Crystal; Symmetry; System; Functional; Lowest Γ-point phonon frequency excluding acoustic modes (imaginary reported as negative) [1/cm]
Au₃Cu; Pm3̄m; uniaxial [111] strain of -4.5%; PBEsol; 76.72
Cd₅SeTe₄; R3m; -2% equibiaxial strain in (0001); PBEsol; 20.12